Calculated properties

According to G0W0@ωB97X-D3(BJ)//ωB97X-D3(BJ), gaseous HfCl3Br (name: bromotrichlorohafnium) (remark: not checked against measurements) has an ionisation energy of occupied level 1, counted from the highest, degenerate levels grouped of 11.5 eV, an ionisation energy of occupied level 2, counted from the highest, degenerate levels grouped of 12.2 eV, an ionisation energy of occupied level 3, counted from the highest, degenerate levels grouped of 12.6 eV, an ionisation energy of occupied level 4, counted from the highest, degenerate levels grouped of 12.6 eV, an ionisation energy of occupied level 5, counted from the highest, degenerate levels grouped of 13.1 eV and an ionisation energy of occupied level 6, counted from the highest, degenerate levels grouped of 13.6 eV. At the one-shot HSE06 on r²SCAN+rVV10 orbitals and geometries level, an isolated slab with 2 metal-atom layers built from bulk ferroelectric Pca21 HfO$_{2}$ in the (010) orientation (P ∥ c, 2 H$_{2}$O(ads) per face, 26 Å² cell) (remark: not checked against measurements) shows an E − E$_{ref}$ (ref.: bulk monoclinic P21/c with isolated H$_{2}$O at 0 K) of 27.2 meV per cation.